Simulation summary

Q: What does PET-OMat-S (machine-learned potential) give for monoclinic SrCaFeN₂ (C2/m, #12) (remark: not the ground state)?
A: The atomic volume is 17.6 Å^3/atom.